Calculated properties

AlB2N3 (Imm2), -1% uniaxial strain along [010] / DFT (PBEsol) (remark: without LO-TO splitting) / maximum zone-center phonon frequency (no LO-TO splitting): 947 cm-1
Ba3CaTe4 (Cmmm, #65), (001)-plane biaxial strain: +2%, cell clamped out of plane / DFT-LDA / strain energy: 7.442 meV per atom / average of the two in-plane principal stresses (tension taken as positive): 1.582 GPa
K2NaGaI4 (P2/m) / DFT (PBEsol) / minimum optical phonon frequency ω_min at the Γ point (imaginary modes negative): 29.13 cm-1 / mean clamped-ion dielectric constant: 3.893 / direction-averaged n(0): 1.973
Nb2W5 (R-3m, #166) / r2SCAN meta-GGA / V/N: 16.4 Å³ per atom
ZrPtSSe3 (Pm, #6) / r2SCAN meta-GGA / directionally averaged hole effective mass (harmonic mean): 0.520 m₀
HfTaTi3Ir (R3m, #160) / DFT (PBEsol) / V/N: 16.8 Å³ per atom
CuGePAs (R3m, #160) / PET-OMat-S (machine-learned potential) / minimum optical phonon frequency ω_min at the Γ point (imaginary modes negative): 63.61 cm-1
MgGa2Se3Te (P1) / r2SCAN meta-GGA / effective mass of electrons: 0.21 m₀
Ge3Sn (P3m1, #156) / PET-OMAD-S (machine-learned potential) / ΔEf: 0.07 eV/atom
LaAlPAs (Cm, #8) / r2SCAN meta-GGA / ΔEf: -1.00 eV/atom
Ru2CoAl4 (R-3m, #166) / HSE06 hybrid DFT / ΔEf: -0.52 eV/atom
Ti2NiAl3 (R-3m, #166), cell parameters taken from Ti2PdAl3 / HISS (remark: doubtful: a missing or small moment may come from starting with too little spin, or none) / electronic density of states near the Fermi level (within about 0.2 eV): 0.536 states/eV per atom
Cu3Ge (Pm-3m, #221) / DFT (PBEsol) / minimum optical phonon frequency ω_min at the Γ point (imaginary modes negative): 136.7 cm-1
SnGeO2 (P4/nmm, #129), [100] axis strained uniaxially by +1% / rev-vdW-DF2 / V/N: 17.0 Å³ per atom
YGaN2 (P3m1), on the lattice of YAlN2 / DFT (PBEsol) / shear modulus (VRH average): 34.21 GPa / modulus of elasticity (Hill average): 95.32 GPa / C11: 208.4 GPa / C12: 106.8 GPa / C13: 125.9 GPa
VSiC2 (Pmn2_1, #31) / DFT (PBEsol) / ρ(300 K): 83.2 uOhm cm